At the perturbation theory (r²SCAN) level, CuScTe2 in P3m1, no. 156 (temperature: 900, bands: hse06, carriers: electrons, doping: 19) shows an electronic permittivity, as AMSET was given it of 13.6.
According to r²SCAN+rVV10, Ag6PbBr8 in Fm-3m, no. 225 has a bulk modulus of 41 GPa.
At the r²SCAN level, the (321) surface plane of ordered Ta0.75Nb0.25Tc in Im-3m, no. 229 shows a surface energy of 3.38 J/m2.
According to r²SCAN, zinc-blende Sn0.5Ge0.5 has a density of 5.51 g/cm³, an energy above competing phases of 26 meV/atom and a states at Fermi level of 0.00 per eV per atom.
According to r²SCAN, the (100) surface of HfTiTa4O8N4 in P21 has a surface energy of 1.52 J/m2.
At the r²SCAN level, Ti3Be7Si2 in C2, no. 5 shows a bulk modulus of 145 GPa.
Experimentally, Ag (Fm-3m) has a shear modulus of 28 GPa (single crystal). Experimentally, Ag (fcc, Fm-3m) has a Young's modulus of 76 GPa (293 K). At the r²SCAN level, 4H hexagonal silver shows a shear modulus of 27 GPa and a Young's modulus of 74 GPa.
At the HSE06+D3 level, Na2SnSbI in R3m, no. 160 shows a formation energy of -0.72 eV/atom.
According to r²SCAN, Al2CrO6 in P4_2/mnm, no. 136 has a formation energy of -2.42 eV/atom.
At the r²SCAN+U level, Pt2TiO6 in Pmn2_1, no. 31 shows a density of 9.24 g/cm³ and an energy above competing phases of 15 meV/atom.
According to r²SCAN, Nb2N3 in Pnma has a formation energy of -1.13 eV/atom.
According to r²SCAN with independent particles and HSE06's gap, at long wavelengths, Zn3Ge2Te5 in Cm, no. 8 has a long-wave birefringence by independent particles of 0.581 and a long-wave refractive index by independent particles of 3.52.